amorphous Ga2O3, Ga atom (with a share of the trapped electrons; neighbours O at 1.81, 1.91 and 1.96 Å; nearest metal Ga at 2.48 Å; 1.55 Å from the defect) at an O vacancy (charge 0; the missing O was bonded to 4 Ga; nearest metals Ga at 1.5 Å, Ga at 1.8 Å, Ga at 2.3 Å, Ga at 2.3 Å and Ga at 3.4 Å) by LAK on r²SCAN geometries (remark: such values missed their lab check; a learned potential made the glass) => quadrupole interaction constant C_Q of the ⁷¹Ga nucleus -34.0 MHz, ηQ 0.28
amorphous In-Ga-Zn oxide (In:Ga:Zn = 1:4:1), Ga atom (bonded to 5 O; 3.44 Å from the defect) at interstitial H (charge -1; as H on metal; nearest metals Zn at 1.6 Å, Ga at 1.8 Å, Ga at 2.7 Å, Ga at 3.4 Å and Ga at 3.4 Å) by r2SCAN meta-GGA (remark: such values missed their lab check; a learned potential made the glass; usually not the lowest form at this charge) => quadrupole interaction constant C_Q of the ⁷¹Ga nucleus 11.9 MHz, ηQ 0.10
amorphous In-Ga-Zn oxide (In:Ga:Zn = 2:3:1), Ga atom (bonded to 5 O; 3.11 Å from the defect) at an O vacancy holding two H (charge 0; as two H on metals; the missing O was bonded to 1 In and 2 Ga; nearest metals Ga at 1.8 Å, In at 2.1 Å, Ga at 2.5 Å, Zn at 3.3 Å and Ga at 3.4 Å) by HSE06 on r²SCAN geometries (remark: such values missed their lab check; a learned potential made the glass) => quadrupole interaction constant C_Q of the ⁷¹Ga nucleus -22.1 MHz
low-density a-InGaZnO4 (ρ = 5.53 g/cm³), Ga atom (bonded to 5 O; 3.60 Å from the defect) at interstitial H (charge -1; as H on metal; nearest metals Zn at 1.7 Å, In at 1.9 Å, Ga at 3.1 Å, Ga at 3.4 Å and Zn at 3.4 Å) by r2SCAN meta-GGA (remark: such values missed their lab check; a learned potential made the glass; usually not the lowest form at this charge) => quadrupole interaction constant C_Q of the ⁷¹Ga nucleus 8.3 MHz, ηQ 0.87
amorphous 4:2:3 indium-gallium-zinc oxide, Ga atom (bonded to 5 O at 1.84 to 2.08 Å), defect-free, quenched sample 1 by r²SCAN with semicore states (remark: such values missed their lab check; a learned potential made the glass; the sign means little, as η is near 1) => quadrupole interaction constant C_Q of the ⁷¹Ga nucleus -20.4 MHz
Ga-Zn-O in the amorphous phase (Ga:Zn at. ratio 5:1), Ga atom (bonded to 4 O; 3.43 Å from the defect) at an O vacancy (charge 0; the missing O was bonded to 3 Ga; nearest metals Ga at 1.5 Å, Ga at 1.6 Å, Ga at 2.2 Å, Ga at 3.4 Å and Ga at 3.7 Å) by HSE06 on r²SCAN geometries (remark: such values missed their lab check; a learned potential made the glass) => quadrupole interaction constant C_Q of the ⁷¹Ga nucleus -19.2 MHz
amorphous 3:2:1 indium-gallium-zinc oxide, Ga atom (bonded to 4 O; 3.20 Å from the defect) at interstitial H (charge -1; as H on metal; nearest metals In at 1.7 Å, Zn at 2.8 Å, In at 3.1 Å, Ga at 3.2 Å and Ga at 3.2 Å) by r2SCAN meta-GGA (remark: such values missed their lab check; a learned potential made the glass; usually not the lowest form at this charge) => quadrupole interaction constant C_Q of the ⁷¹Ga nucleus 16.0 MHz, ηQ 0.61
amorphous 1:3:2 indium-gallium-zinc oxide, Ga atom (with a share of the trapped electrons; neighbours O at 1.98, 1.99 and 2.02 Å; nearest metal Zn at 2.50 Å; 1.62 Å from the defect) at an O vacancy holding one H (charge -1; as H on metal; the missing O was bonded to 1 In, 1 Ga and 2 Zn; nearest metals Zn at 1.4 Å, Ga at 1.6 Å, Zn at 2.3 Å, In at 2.4 Å and Ga at 3.4 Å) by r2SCAN meta-GGA (remark: such values missed their lab check; a learned potential made the glass; it may ionize in a larger cell; metals trap two of the electrons, and in HSE06 such forms are almost never as stable as charge +1) => quadrupole interaction constant C_Q of the ⁷¹Ga nucleus -27.5 MHz, ηQ 0.65
amorphous In-Ga oxide (In:Ga = 1:5), Ga atom (bonded to 4 O; 3.84 Å from the defect) at an O vacancy holding one H (charge +1; as H on metal; the missing O was bonded to 1 In and 2 Ga; nearest metals Ga at 1.8 Å, In at 2.2 Å, Ga at 2.3 Å, Ga at 3.4 Å and Ga at 3.7 Å) by LAK on r²SCAN geometries (remark: such values missed their lab check; a learned potential made the glass) => quadrupole interaction constant C_Q of the ⁷¹Ga nucleus 13.8 MHz
amorphous In-Ga oxide (In:Ga = 1:1), Ga atom (bonded to 4 O; 3.98 Å from the defect) at an O vacancy holding one H (charge +1; as H on metal; the missing O was bonded to 2 In and 1 Ga; nearest metals Ga at 1.7 Å, In at 2.1 Å, In at 2.8 Å, Ga at 3.1 Å and Ga at 3.2 Å) by r2SCAN meta-GGA (remark: such values missed their lab check; a learned potential made the glass) => quadrupole interaction constant C_Q of the ⁷¹Ga nucleus -9.3 MHz, ηQ 0.38
amorphous In-Ga-Zn oxide (In:Ga:Zn = 2:2:1), Ga atom (neighbours O at 1.85, 1.87, 1.87 and 1.88 Å; nearest metal In at 3.17 Å; 3.57 Å from the defect) at interstitial H (charge +1; as a hydroxyl; nearest metals Ga at 2.3 Å, Ga at 2.3 Å, Zn at 2.4 Å, Zn at 2.5 Å and In at 2.6 Å) by LAK on r²SCAN geometries (remark: such values missed their lab check; a learned potential made the glass; includes a lasting rearrangement of the glass) => quadrupole interaction constant C_Q of the ⁷¹Ga nucleus -13.2 MHz, ηQ 0.64
amorphous 2:1:1 indium-gallium-zinc oxide, Ga atom (bonded to 4 O at 1.78 to 1.91 Å), defect-free, quenched sample 7 by HSE06 on r²SCAN geometries (remark: such values missed their lab check; a learned potential made the glass; the sign means little, as η is near 1) => quadrupole interaction constant C_Q of the ⁷¹Ga nucleus -18.2 MHz
amorphous In-Ga-Zn oxide (In:Ga:Zn = 3:1:2), Ga atom (neighbours O at 1.83, 1.86 and 1.93 Å; H at 1.58 Å; nearest metal Zn at 2.98 Å; 1.58 Å from the defect) at interstitial H (charge -1; as H on metal; nearest metals Ga at 1.6 Å, In at 2.2 Å, Zn at 3.2 Å, Zn at 3.3 Å and Zn at 3.3 Å) by LAK on r²SCAN geometries (remark: such values missed their lab check; a learned potential made the glass; usually not the lowest form at this charge) => quadrupole interaction constant C_Q of the ⁷¹Ga nucleus -21.0 MHz, ηQ 0.82
In-Ga-O in the amorphous phase (In:Ga at. ratio 1:2), Ga atom (bonded to 5 O at 1.85 to 2.00 Å), defect-free, quenched sample 1 by r²SCAN with semicore states (remark: such values missed their lab check; a learned potential made the glass) => quadrupole interaction constant C_Q of the ⁷¹Ga nucleus -18.6 MHz
amorphous 1:3:6 indium-gallium-zinc oxide, Ga atom (bonded to 4 O; 2.59 Å from the defect) at interstitial H (charge -1; as H on metal; nearest metals Zn at 1.7 Å, Zn at 1.7 Å, Ga at 2.6 Å, Zn at 2.7 Å and Ga at 3.0 Å) by HSE06 on r²SCAN geometries (remark: such values missed their lab check; a learned potential made the glass; usually not the lowest form at this charge) => quadrupole interaction constant C_Q of the ⁷¹Ga nucleus 20.3 MHz
amorphous 4:1:1 indium-gallium-zinc oxide, Ga atom (bonded to 5 O at 1.87 to 2.00 Å), defect-free, quenched sample 3 by r2SCAN meta-GGA (remark: such values missed their lab check; a learned potential made the glass) => quadrupole interaction constant C_Q of the ⁷¹Ga nucleus 14.5 MHz, ηQ 0.77
amorphous Ga-Zn oxide (Ga:Zn = 1:5), Ga atom (bonded to 4 O; 3.33 Å from the defect) at interstitial H (charge -1; as a hydroxyl; nearest metals Zn at 2.5 Å, Zn at 2.6 Å, Zn at 2.7 Å, Zn at 3.0 Å and Zn at 3.0 Å) by LAK on r²SCAN geometries (remark: such values missed their lab check; a learned potential made the glass; it may ionize in a larger cell; metals trap two of the electrons, and in HSE06 such forms are almost never as stable as charge +1) => quadrupole interaction constant C_Q of the ⁷¹Ga nucleus 13.4 MHz
amorphous 1:1:2 indium-gallium-zinc oxide, Ga atom (bonded to 4 O; 2.25 Å from the defect) at interstitial H (charge -1; as a hydroxyl; nearest metals Ga at 2.3 Å, Zn at 2.4 Å, Zn at 2.5 Å, Ga at 2.6 Å and In at 2.8 Å) by LAK on r²SCAN geometries (remark: such values missed their lab check; a learned potential made the glass; metals trap two of the electrons, and in HSE06 such forms are almost never as stable as charge +1; includes a lasting rearrangement of the glass) => quadrupole interaction constant C_Q of the ⁷¹Ga nucleus -17.5 MHz
amorphous 5:1:3 indium-gallium-zinc oxide, Ga atom (bonded to 4 O at 1.85 to 1.93 Å), defect-free, quenched sample 2 by LAK on r²SCAN geometries (remark: such values missed their lab check; a learned potential made the glass) => quadrupole interaction constant C_Q of the ⁷¹Ga nucleus -10.9 MHz
amorphous 1:2:1 indium-gallium-zinc oxide, Ga atom (bonded to 5 O; 3.87 Å from the defect) at interstitial H (charge -1; as H on metal; nearest metals Zn at 1.5 Å, Ga at 2.1 Å, In at 3.3 Å, Zn at 3.4 Å and Ga at 3.5 Å) by r2SCAN meta-GGA (remark: such values missed their lab check; a learned potential made the glass; usually not the lowest form at this charge; includes a lasting rearrangement of the glass; the sign means little, as η is near 1) => quadrupole interaction constant C_Q of the ⁷¹Ga nucleus 10.6 MHz, ηQ 0.92
amorphous 3:1:1 indium-gallium-zinc oxide, Ga atom (bonded to 4 O; 3.07 Å from the defect) at interstitial H (charge -1; as H on metal; nearest metals Ga at 1.6 Å, Ga at 2.1 Å, Ga at 3.1 Å, In at 3.2 Å and In at 3.2 Å) by r2SCAN meta-GGA (remark: such values missed their lab check; a learned potential made the glass; usually not the lowest form at this charge) => quadrupole interaction constant C_Q of the ⁷¹Ga nucleus -26.0 MHz, ηQ 0.63
amorphous In-Ga oxide (In:Ga = 2:1), Ga atom (bonded to 5 O at 1.93 to 2.00 Å), defect-free, quenched sample 2 by LAK on r²SCAN geometries (remark: such values missed their lab check; a learned potential made the glass) => quadrupole interaction constant C_Q of the ⁷¹Ga nucleus 15.4 MHz